SrCa2SnS4 (space group P2/m) | r2SCAN+rVV10 | calculated density 3.52 g/cm^3 | atomization energy per atom 4.71 eV/atom
KAu$_2$O$_4$ (space group I4$_1$/a) | GGA-PBE | calculated density 7.28 g/cm^3 | energy above the lowest-energy combination of other phases -20 meV atom⁻¹ | atomization energy per atom 3.30 eV/atom | N(E$_F$) 0.36 per eV per atom
TlPd2Te3 (space group P-3m1) | r²SCAN | calculated density 8.08 g/cm^3 | energy above the lowest-energy combination of other phases -48 meV atom⁻¹ | atomization energy per atom 3.26 eV/atom | N(E$_F$) 0.064 per eV per atom
HgBeCrF$_4$ (space group P4/n) | r2SCAN+U | calculated density 4.74 g/cm^3 | energy above the lowest-energy combination of other phases 51 meV atom⁻¹
La$_2$PtAu (space group Amm2) | r²SCAN | calculated density 10.51 g/cm^3 | energy above the lowest-energy combination of other phases 11 meV atom⁻¹ | atomization energy per atom 5.32 eV/atom | N(E$_F$) 0.82 per eV per atom
TiRhPd$_2$ (space group P4/mmm) | r²SCAN | calculated density 10.44 g/cm^3 | energy above the lowest-energy combination of other phases 36 meV atom⁻¹ | atomization energy per atom 5.21 eV/atom | N(E$_F$) 0.84 per eV per atom
GdLuO$_3$ (space group Cm) | r²SCAN | calculated density 9.23 g/cm^3 | energy above the lowest-energy combination of other phases 25 meV atom⁻¹ | atomization energy per atom 7.14 eV/atom
TiNbMo (space group P-3m1) | r²SCAN | calculated density 7.86 g/cm^3 | energy above the lowest-energy combination of other phases 35 meV atom⁻¹ | atomization energy per atom 5.63 eV/atom | N(E$_F$) 1.24 per eV per atom
RbTmO$_2$ (space group R$\bar{3}$m) | r²SCAN | calculated density 7.26 g/cm^3 | energy above the lowest-energy combination of other phases -102 meV atom⁻¹
LiMnO(PO$_4$) (space group P$\bar{1}$) | r2SCAN+U | calculated density 3.61 g/cm^3 | energy above the lowest-energy combination of other phases 18 meV atom⁻¹
Rb2LuInBr6 (space group P21/c) | r2SCAN+rVV10 | calculated density 4.36 g/cm^3 | energy above the lowest-energy combination of other phases 18 meV atom⁻¹ | atomization energy per atom 3.57 eV/atom
CrSeBr (space group I4$_1$md) | r²SCAN | calculated density 4.95 g/cm^3 | atomization energy per atom 3.40 eV/atom
CsCl-type HfOs | r²SCAN | calculated density 17.93 g/cm^3 | energy above the lowest-energy combination of other phases -236 meV atom⁻¹ | atomization energy per atom 8.01 eV/atom | N(E$_F$) 0.13 per eV per atom
Mn$_2$Fe$_4$As$_3$ (space group Amm2) | GGA-PBE | calculated density 8.02 g/cm^3 | energy above the lowest-energy combination of other phases 37 meV atom⁻¹ | atomization energy per atom 4.17 eV/atom | N(E$_F$) 0.68 per eV per atom
Y$_{12}$Cu$_5$Ga$_2$ (space group Imm2) | r²SCAN | calculated density 5.27 g/cm^3 | energy above the lowest-energy combination of other phases 43 meV atom⁻¹ | atomization energy per atom 4.18 eV/atom | N(E$_F$) 0.50 per eV per atom
KGaGeS$_4$ (space group C2) | r2SCAN+rVV10 | calculated density 2.59 g/cm^3 | energy above the lowest-energy combination of other phases 48 meV atom⁻¹ | atomization energy per atom 3.77 eV/atom
Ce$_2$CdN$_2$Se$_2$ (space group P4$_2$/nmc) | r2SCAN+rVV10 | calculated density 6.67 g/cm^3 | energy above the lowest-energy combination of other phases 13 meV atom⁻¹ | atomization energy per atom 5.15 eV/atom
VCr$_2$Si$_6$ (space group C222) | r²SCAN | calculated density 5.01 g/cm^3 | energy above the lowest-energy combination of other phases 25 meV atom⁻¹ | atomization energy per atom 4.71 eV/atom | N(E$_F$) 0.24 per eV per atom
CePtSi (space group I41md) | r²SCAN | calculated density 9.41 g/cm^3 | energy above the lowest-energy combination of other phases -57 meV atom⁻¹ | atomization energy per atom 5.98 eV/atom | N(E$_F$) 1.01 per eV per atom
PbZnF$_6$ (space group R$\bar{3}$) | r²SCAN | calculated density 5.81 g/cm^3 | energy above the lowest-energy combination of other phases -32 meV atom⁻¹ | atomization energy per atom 3.49 eV/atom
TlBa$_2$SbO$_6$ (space group Fm$\bar{3}$m) | r²SCAN | calculated density 7.76 g/cm^3 | energy above the lowest-energy combination of other phases -56 meV atom⁻¹ | atomization energy per atom 4.68 eV/atom
Ni$_3$Al$_2$Si$_5$ (space group I4/mmm), treated as non-magnetic | r²SCAN | calculated density 4.67 g/cm^3 | atomization energy per atom 4.71 eV/atom | N(E$_F$) 0.23 per eV per atom
Na2Al2O(BO3)2 (space group Cm) | r2SCAN+rVV10 | calculated density 2.52 g/cm^3 | atomization energy per atom 6.04 eV/atom; vs lab value: Na2Al2O(BO3)2 (trigonal, P-31c): density 2.532 g/cm³ (powder, calculated from X-ray cell, X-ray Rietveld refinement)
CoPt$_5$Ge (space group P4/mmm) | GGA-PBE | calculated density 16.63 g/cm^3 | energy above the lowest-energy combination of other phases 25 meV atom⁻¹ | atomization energy per atom 5.39 eV/atom | N(E$_F$) 0.68 per eV per atom
PbHf2O5 (space group C2/m) | r²SCAN | calculated density 9.54 g/cm^3 | energy above the lowest-energy combination of other phases 69 meV atom⁻¹
C4H10TeS2Br4 (space group P1) | r2SCAN+D4 | calculated density 2.80 g/cm^3 | energy above the lowest-energy combination of other phases 18 meV atom⁻¹
Zr$_3$Co$_9$CuSi$_6$ (space group P6/mmm), treated as non-magnetic | r²SCAN | calculated density 7.33 g/cm^3 | atomization energy per atom 5.29 eV/atom | N(E$_F$) 0.67 per eV per atom
Ge$_4$As$_2$Te$_7$ (space group R3m) | r2SCAN+D4 | calculated density 6.21 g/cm^3 | N(E$_F$) 0.01 per eV per atom; vs lab value: Ge4As2Te7 (trigonal, R-3m): density 6.3 g/cm³ (X-ray density)
VSiN$_2$ (space group R$\bar{3}$m), treated as non-magnetic | r²SCAN | calculated density 5.46 g/cm^3 | atomization energy per atom 5.51 eV/atom | N(E$_F$) 0.39 per eV per atom
LiSr (space group Pm$\bar{3}$m) | r²SCAN | calculated density 2.01 g/cm^3 | atomization energy per atom 1.67 eV/atom | N(E$_F$) 1.07 per eV per atom
Sc$_2$O (space group R$\bar{3}$m) | r²SCAN | calculated density 3.77 g/cm^3 | atomization energy per atom 5.68 eV/atom | N(E$_F$) 0.793 per eV per atom
Y$_2$Co$_8$Ni$_9$ (space group R$\bar{3}$m) | r²SCAN | calculated density 8.29 g/cm^3 | energy above the lowest-energy combination of other phases 56 meV atom⁻¹ | atomization energy per atom 4.75 eV/atom | N(E$_F$) 0.75 per eV per atom